DFT results

We ran r²SCAN on an O atom (bonded to 1 In, 1 Ga and 1 Zn; 3.64 Å from the defect) at an O vacancy (charge 0; the missing O was bonded to 2 In and 1 Zn; nearest metals Zn at 1.7 Å, In at 1.9 Å, In at 2.4 Å, Zn at 2.9 Å and Zn at 3.1 Å) in amorphous InGaZnO4 quenched at 270 K/ps (remark: such values missed their lab check; a learned potential made the glass; the sign means little, as η is near 1) and found that its quadrupole coupling C_Q of ¹⁷O is 4.71 MHz and its field-gradient asymmetry η is 0.91.
When an O atom (bonded to 1 In, 1 Ga and 1 Zn; 3.30 Å from the defect) at an O vacancy (charge +2; the missing O was bonded to 1 In, 1 Ga and 2 Zn; nearest metals Zn at 1.9 Å, In at 2.4 Å, Zn at 2.8 Å, Ga at 2.8 Å and Ga at 3.6 Å) in amorphous 2:1:1 indium-gallium-zinc oxide is calculated with LAK on r2SCAN geometries (remark: such values missed their lab check; a learned potential made the glass; includes a lasting rearrangement of the glass), the quadrupole coupling C_Q of ¹⁷O is 5.27 MHz.
When an O atom (bonded to 1 In and 3 Zn; to 2 In and 2 Zn without the defect; 3.83 Å from the defect) at an O vacancy holding two H (charge 0; as two H on metals; the missing O was bonded to 1 In and 3 Zn; nearest metals Zn at 1.8 Å, In at 2.1 Å, Zn at 2.1 Å, Zn at 2.6 Å and Zn at 3.5 Å) in amorphous In-Ga-Zn oxide (In:Ga:Zn = 1:1:2) is calculated with LAK on r2SCAN geometries (remark: such values missed their lab check; a learned potential made the glass), the quadrupole coupling C_Q of ¹⁷O is -1.87 MHz.
We ran r²SCAN on an O atom (bonded to 1 In and 3 Zn at 1.96 to 2.10 Å) in amorphous 5:1:6 indium-gallium-zinc oxide (defect-free, quenched sample 1) (remark: such values missed their lab check; a learned potential made the glass) and found that its quadrupole coupling C_Q of ¹⁷O is 4.15 MHz and its field-gradient asymmetry η is 0.70.
When an O atom (bonded to 1 In and 3 Zn at 1.94 to 2.13 Å) in amorphous 1:3:6 indium-gallium-zinc oxide (defect-free, quenched sample 1) is calculated with r2SCAN with semicore states (remark: such values missed their lab check; a learned potential made the glass), the quadrupole coupling C_Q of ¹⁷O is -1.92 MHz.
When an O atom (bonded to 2 In and 2 Zn; 3.04 Å from the defect) at interstitial H (charge -1; as H on metal; nearest metals In at 1.8 Å, Zn at 2.3 Å, Zn at 2.6 Å, Zn at 2.7 Å and In at 3.2 Å) in a-In-Zn-O (cation ratio In:Zn = 1:1) is calculated with LAK on r2SCAN geometries (remark: such values missed their lab check; a learned potential made the glass; usually not the lowest form at this charge), the quadrupole coupling C_Q of ¹⁷O is -1.26 MHz.